non-crystalline InGaZnO4, Zn atom (bonded to 4 O at 1.91 to 2.17 Å), pristine, quenched model 4 | LAK on r2SCAN geometries (remark: such values missed their lab check; a learned potential made the glass; the sign means little, as η is near 1) | ⁶⁷Zn NQCC (C_Q): -19.4 MHz